Calculated properties

NdOs2Ir2B4 (space group P-4) was studied in r²SCAN+rVV10 (remark: 4f moments left out), where its net magnetization equals 0.00 μB per atom.